DFT results

[DFT (r2SCAN)] CuFe₂IO₆ (R3), lattice parameters set to CuNi₂IO₆ values: maximum site-projected spin moment = 3.909 μB